Simulation summary

| Crystal | Symmetry | System | Theory | Remark | Result |
|---|---|---|---|---|---|
| NbAu2 | P6/mmm | (0001) top surface, current along [11-20], single crystal with fully diffuse surfaces | PBEsol + a Boltzmann size-effect model | not checked against measurements; its bulk resistivity comes from a calculation that missed its lab check; the phonons aren't converged; the lattice has imaginary phonons at 295 K in one or more functionals | square-wire resistivity at 295 K and 5 nm linewidth 74.1 uOhm cm; square-wire resistivity at 295 K and 10 nm linewidth 49.7 uOhm cm; square-wire resistivity at 295 K and 20 nm linewidth 36.8 uOhm cm |
| diamond cubic elemental silicon | - | defect pair of a substitutional antimony atom and a substitutional boron atom, charge 0, C3v symmetry, local vibrational mode: the 2nd highest of 2 | r2SCAN meta-GGA | less sure, as it changed much in a smaller cell | harmonic vibrational wavenumber 539 cm^-1; ω$_{harm}$ (defect B: ¹¹B → ¹⁰B) 559 cm^-1 |
| Ru | P63/mmc | In on Ru's site at the coherent twin boundary on (10-12) | PBEsol on r2SCAN geometries | not checked against measurements; the reference site may not be converged | E$_{seg}$ at the tighter in-plane site of the fault, negative for binding 0.070 eV; E$_{seg}$ at the most stable site near the fault, negative for binding -0.615 eV |
| dissociation of SiCl$_2$N(C(CH$_3$)(NCH$_3$))(CH$_3$)* into Me-amd* and SiCl$_2$* on Ni/Si-terminated NiSi(111) | - | Me-amd: N,N'-dimethylacetamidinate | rev-vdW-DF2 | not checked against measurements | reaction energy with each species adsorbed separately -0.17 eV |
| copper dialuminide (CuAl$_2$) | I4/mcm, no. 140 | 0.2 at.% Al-rich | RPBE + dilute-defect thermodynamics | the same calculation in r2SCAN missed its lab check on diffusion in compounds; a lower path may exist | Arrhenius activation energy of D$_{⊥c}$ for the Cu antisite-vacancy pair at 300 °C, including defect formation and migration 3.04 eV; effective activation energy for divacancy-mediated diffusion in the basal plane at 300 °C (formation + migration) 2.34 eV |
| Mo(110) with 3.6×10¹⁴ cm⁻² Cl adsorbed on the terrace | - | etch step *MoOCl2 + *Cl → MoOCl3(g) (the Mo is an adatom, and takes Cl from the terrace), 1.12 nm² surface cell | transition-state theory on RPBE//r2SCAN+rVV10 | not checked against measurements; a higher saddle may lie on the way; the products lie above the transition state; the saddle may be that of another motion | log10 of the rate constant for crossing the barrier (in s⁻¹) at 25 °C -2.6; log10 of the rate constant for crossing the barrier (in s⁻¹) at 250 °C 3.7; log10 of the rate constant for crossing the barrier (in s⁻¹) at 600 °C 7.1 |
| surface decomposition of SiH$_2$Br$_2$* to SiH$_2$Br* + Br* on the Si termination of Mo$_3$Si(110) | - | - | rev-vdW-DF2 | this method missed its lab check; it probably has a faster way to split | barrier height from the adsorbed reactant to the transition state 0.23 eV; transition-state energy relative to the gas-phase reactant -1.45 eV |
| alpha-quartz silicon dioxide | P3$_2$21, no. 154 | defect pair of hydrogen in an interstitial position and nitrogen at the oxygen position, charge -1, spin 1/2, about C1 symmetry, nucleus: O with 2 Si at 1.59 to 1.66 Å, 2.58 Å from the atom with the most spin | HSE06 hybrid DFT | this charge is never the stable one | p-projected spin magnetization within the atom's PAW sphere 0.024 electrons |
| a shorted capacitor of wurtzite AlN (0001) between Cu(001) electrodes | - | 8 cation planes thick, fcc Cu strained to fit the film, abrupt single-domain model, planes counted from the interface that the polarization points away from | r2SCAN+rVV10 | not checked against measurements; the electrode is strained by up to 6.4% | DOS at the Fermi level in cation layer 1 0.0031 per eV per cation; DOS at the Fermi level in cation layer 2 0.00092 per eV per cation; DOS at the Fermi level in cation layer 3 8.5e-05 per eV per cation; DOS at the Fermi level in cation layer 4 2.9e-05 per eV per cation; DOS at the Fermi level in cation layer 5 9.6e-05 per eV per cation; DOS at the Fermi level in cation layer 6 0.00043 per eV per cation |
| amorphous In-Ga oxide (In:Ga = 3:1) | - | Ga atom (bonded to 4 O; 3.97 Å from the defect) at an O vacancy (charge 0; the missing O was bonded to 3 In and 1 Ga; nearest metals Ga at 1.6 Å, In at 1.9 Å, In at 2.4 Å, In at 2.5 Å and In at 3.7 Å) | HSE06 on r2SCAN geometries | such values missed their lab check; a learned potential made the glass | ⁷¹Ga quadrupolar coupling constant C_Q 30.0 MHz |
| non-crystalline InGaZnO$_4$ formed by cooling at 270 kelvin per picosecond | - | O atom (neighbours Ga at 1.84 Å (which has 4 O), Ga at 1.86 Å (4 O), Zn at 2.06 Å (4 O); 3.56 Å from the defect) at an O vacancy holding one H (charge -1; as H on metal; the missing O was bonded to 2 In, 1 Ga and 1 Zn; nearest metals Ga at 1.8 Å, Zn at 1.9 Å, In at 2.3 Å, In at 3.5 Å and In at 3.6 Å) | r2SCAN ΔSCF | not checked against measurements; a learned potential made the glass; metals trap two of the electrons, and in HSE06 such forms are almost never as stable as charge +1; includes a lasting rearrangement of the glass; without the cell's charged background, about 0.2 eV higher per unit of positive charge | ΔE$_B$(O 1s) with respect to the pristine-film O average -0.06 eV |
| I atom loss from gas-phase SiH$_2$ClI⁻ to give SiH$_2$Cl⁻ | - | - | ωB97M-V//ωB97X-D3(BJ) | not checked against measurements | energy of dissociation at 0 K 1.96 eV |
| gas-phase reaction WF6 + Si(NH2)(OSiH3)3 → W(NHSi(OSiH3)3)F5 + HF | - | second reactant: a molecular model of an amino group on oxide; surface modeled: silicon oxynitride | transition-state theory with Eckart tunneling on r2SCAN-D4//ωB97X-D3(BJ) | not checked against measurements | log10 k$_{HPL}$ at 100 °C (k in cm³/molecule/s) -28.5; log10 k$_{HPL}$ at 200 °C (k in cm³/molecule/s) -25.9; log10 k$_{HPL}$ at 300 °C (k in cm³/molecule/s) -24.3; log10 k$_{HPL}$ at 400 °C (k in cm³/molecule/s) -23.1 |
| SiO2 on Si(001) under 1.5% biaxial tension | - | Si atom (bonded to 1 O at 1.66 Å and 2 Si at 2.30 to 2.34 Å; 1.4 Å from the defect's centre; 0.9 Å into the Si from the interface) at an O vacancy (charge 0; 0.3 Å into the Si from the interface) in a stack | PBEsol ΔSCF on HSE06 geometries | atoms' shifts narrowly missed their lab check; one small model of the interface; the frozen core made Si's shifts 12% too large in test molecules | BE(Si 2p) − mean BE(Si 2p inside defect-free Si) 0.75 eV; Si 2p initial-state shift with respect to the average binding energy in the interior of the silicon without the defect 0.55 eV; core-hole relaxation contribution to the Si 2p photoelectron binding-energy shift, with zero at the mean line inside the defect-free silicon 0.20 eV |
| hydroxylated α-Al$_2$O$_3$(0001) (15.3 bridging OH/nm²) | - | band of the Mo-F stretch of F bonded to Mo (mixed with the bend of OH bonded to two Al; the higher in wavenumber of 2 such; one mode per cell) at the reacting site after the step O-H* + MoF6 → O-MoF5* + HF, cell area 1.4 nm² | rev-vdW-DF2 | such values missed their lab check in r2SCAN+rVV10; the product may have lower forms | ω$_{harm}$ 652 cm^-1 |
| OH-terminated amorphous HfO$_2$ (6.7 OH nm⁻²) | - | reaction Hacac → acac* + H* (by O-H scission; Hacac = acetylacetone (enol)), 1.19 nm² supercell | r2SCAN+rVV10 | this method missed its lab check on barriers; one patch of a glass that a learned potential made | E$_a$ from the adsorbed state 0.25 eV; ΔE$_{TS}$ (vs. separated reactants) -1.16 eV |
| β-Si3N4(0001) with 6.0 NH2 and 6.0 NH per nm² | - | reaction N-H* + HfCp(NMe2)3 → N-Hf(C5H5)(NMe2)2* + HNMe2 (first ligand exchange), 1.50 nm² cell | HSE06-D3(BJ)//r2SCAN+rVV10 | not checked against measurements | energy of adsorption before reaction, with negative values for bound states -0.92 eV; overall reaction energy, from separated reactants to separated products -0.62 eV; reaction energy ΔE, separated reactants → separated products, at the most favorable site found -0.67 eV; E(adsorbed products) − E(separated reactants), before desorption -0.07 eV |
| otherwise unpassivated Ge(001)-(2×1) | - | reaction SiH2Cl* → SiH2* + Cl* (decomposition of an adsorbed fragment; the group's Cl moves to a surface Ge atom that is bonded to its site, and its Si atom bonds to a surface Ge atom that is bonded to its site) at neighbouring atoms of two dimers in one row (Ge-SiH2Cl and Ge-Cl), 2.56 nm² surface cell | rev-vdW-DF2//r2SCAN+rVV10 | r2SCAN+rVV10 missed its lab check on barriers | activation energy E$_a$ 0.60 eV; reverse barrier height E$_b$,rev 0.41 eV |
| 4H-carborundum | - | defect pair of oxygen in an interstitial position and fluorine in an interstitial position, 4H polytype, charge 0, spin 1/2, about Cs symmetry, nucleus: C with 4 Si at 1.89 to 1.91 Å, 2.79 Å from the atom with the most spin | HSE06 hybrid DFT | this charge is never the stable one | A(¹³C) principal value (smallest in magnitude) 54.3 MHz; ¹³C hyperfine tensor eigenvalue with the second-largest absolute value 54.5 MHz; largest-magnitude principal value of the ¹³C hyperfine tensor 79.8 MHz; core-polarization contribution to the ¹³C isotropic hyperfine coupling constant -8.10 MHz |
| isolated neutral K–Zn atom pair | - | lowest electronic state found, interaction energy divided by the bare nuclear Coulomb repulsion | scalar-relativistic r2SCAN | not checked against measurements | Coulomb screening function at an internuclear distance of 0.2 Å 0.259; Coulomb screening function at an internuclear distance of 0.25 Å 0.199; Coulomb screening function at an internuclear distance of 0.3 Å 0.153; Coulomb screening function at an internuclear distance of 0.35 Å 0.121; Coulomb screening function at an internuclear distance of 0.4 Å 0.0981; Coulomb screening function at an internuclear distance of 0.45 Å 0.0810 |
| asymmetric 48° grain boundary (0 -1 0)/(3 -2 0) in δ-Ni2Si | - | - | RPBE | not checked against measurements; may depend on the cell's size | E$_{GB}$ 0.81 J/m^2 |
| isolated neutral Nb–Ba atom pair | - | lowest electronic state found, classical scattering, repulsive part of the potential, vs. center-of-mass energy | scalar-relativistic r2SCAN | not checked against measurements | diffusion cross-section Q⁽¹⁾ at E = 100 eV 5.61 Å²; diffusion cross-section Q⁽¹⁾ at E = 300 eV 3.57 Å²; diffusion cross-section Q⁽¹⁾ at E = 1000 eV 1.95 Å²; diffusion cross-section Q⁽¹⁾ at E = 3000 eV 1.05 Å² |
| Si2N2O | Cmc21 | B on Si's site next to P on Si's site, charge 0, atom: P with 1 O at 1.48 Å and 3 N at 1.68 Å, part of the defect | HSE06 ΔSCF on r2SCAN geometries | such values missed their lab check, which had only other elements | P 2p core-level shift with respect to P_Si in the +1 charge state -1.93 eV |
| Al | Fm-3m | Nb on Al's site next to a vacancy of Al, in the lowest form on its migration path | r2SCAN meta-GGA | the same calculation in PBEsol missed its lab check | relaxation volume ΔV$_{rel}$ -2.1 Å3 |
| gas-phase O-loss channel [VO$_2$F]⁺ → [VOF]⁺ + O | - | - | ωB97M-V//ωB97X-D3(BJ) | not checked against measurements; unsure, as CCSD(T) disagrees; the double hybrid and the other functionals disagree | energy of dissociation at 0 K 2.57 eV |
| hafnium zirconate (HfZrO$_4$) | Cmmm, no. 65 | gadolinium at the zirconium position | r2SCAN meta-GGA | - | r$_{min}$(Gd–O), charge state q = 0 2.20 Å; distance of the Gd atom from the lattice site, charge 0 0.14 Å |
| ScF$_3$(100) at its fivefold site | - | reaction Sc* + 3 F* + Sn(acac)2(g) → Sc vacancy + ScF2(acac)(g) + SnF(acac)(g) at a top Sc atom (originally bonded to 5 F), 1.62 nm² surface cell | r2SCAN+rVV10 | this method missed its lab check on which materials etch; the vacancy's form may be peculiar to r2SCAN+rVV10 | overall reaction energy per atom removed 4.28 eV |
| nickel monoaluminide (NiAl) | Pm$\bar{3}$m, no. 221 | gallium at the aluminum position | DFT (PBEsol) | not checked against measurements | ΔE$_f$ relative to the most stable Ga site (Ni-rich limit set by E$_f$ = 0 for a native defect) 0.00 eV; ΔE$_f$ relative to the most stable Ga site (Al-rich limit set by E$_f$ = 0 for a native defect) 0.00 eV; ΔE$_f$ relative to the most stable Ga site (midpoint chemical potentials) 0.00 eV |
| the reactant complex of the gas-phase oxidative addition NiCl2 + NH3 → NiH(NH2)Cl2 | - | triplet | r2SCAN-D4//ωB97X-D3(BJ) | not checked against measurements | enthalpy relative to the separated reactants at 298 K -120.8 kJ/mol |
| gaseous InF2Cl | - | name: chlorodifluoroindium | ωB97X-D3(BJ) | - | distance between the central In atom and a coordinating F atom 1.925 Å; d(In–Cl) 2.270 Å; smallest angle subtended at indium by its chlorine and fluorine neighbours 122 deg; ∠(Cl–In–F)_max 123 deg; F–In–F valence angle 115 deg |
| gas-phase ion-pair formation e⁻ + BMe2(OH2) → BMe(OH2)⁺ + CH3⁻ + e⁻ | - | - | PBE0-D3(BJ)//ωB97X-D3(BJ) | not checked against measurements | thermodynamic threshold (T = 0 K) 9.68 eV |
| amorphous In-Ga oxide (In:Ga = 1:1) | - | O atom (neighbours Ga at 1.91 Å (which has 5 O), In at 2.10 Å (4 O), In at 2.22 Å (6 O), In at 2.31 Å (6 O); 3.32 Å from the defect) at an O vacancy (charge +1; the missing O was bonded to 1 In and 2 Ga; nearest metals Ga at 1.7 Å, In at 1.9 Å, Ga at 2.6 Å, Ga at 3.3 Å and In at 3.4 Å) | LAK on r2SCAN geometries | not checked against measurements; a learned potential made the glass; this form is never the stable one in HSE06 | ¹⁷O a$_{iso}$ -25.3 MHz; ¹⁷O hyperfine tensor eigenvalue closest to zero -15.2 MHz; intermediate-magnitude principal value of the ¹⁷O hyperfine tensor -15.4 MHz; largest-magnitude principal component of the oxygen-17 hyperfine interaction -45.2 MHz |